In substituting for Si near the a-SiO2/a-InGaZnO4 interface, site in the amorphous SiO2 film, 0.3 Å off interface 2, CN = 4 (O) / HSE06 (remark: one site in one model; this method missed its lab check) / transition level above valence band of amorphous InGaZnO4 (0/-1): 0.84 eV / transition level below conduction band of amorphous InGaZnO4 (0/-1): 1.79 eV / transition level above valence band of amorphous SiO2 (0/-1): 1.97 eV / transition level below conduction band of amorphous SiO2 (0/-1): 5.50 eV